Task: estimate the GGA-PBEsol result for trigonal Cu<sub>4</sub>In<sub>3</sub>GaO<sub>8</sub> (space group P-3m1, #164) (+1.5% biaxial strain in the (0001) plane).
Answer: lattice constant a 3.273 Å, lattice constant c 22.89 Å, density 6.225 g/cm³, mean distance to the nearest neighbour 1.909 Å, shortest distance from Cu to its first shell of neighbours 1.825 Å and longest distance from Cu to its first shell of neighbours 1.827 Å